First-principles data

Hf3NbCN3 (P4/mmm) by LDA => theoretical VBM–CBM gap 0.00 eV
MgCdO2 (No. 160), at 8 GPa by GW (G0W0 from r2SCAN) => theoretical VBM–CBM gap 2.34 eV
Mg2CdZnTe4 (P-42m) by DSH => theoretical VBM–CBM gap 2.87 eV
CsCl-type MnZn, on the lattice of MnAl by HSE06 => theoretical VBM–CBM gap 0.00 eV
WMoRu4Ag2 (Amm2) by LDA => theoretical VBM–CBM gap 0.00 eV
ZrSn2SSe5 (P3m1) by r2SCAN+rVV10 => theoretical VBM–CBM gap 0.88 eV
MgCd2Zn3S6 (P3m1) by PBEsol => theoretical VBM–CBM gap 1.41 eV
Pd4Au3Al (No. 139) by HISS+SOC => theoretical VBM–CBM gap 0.00 eV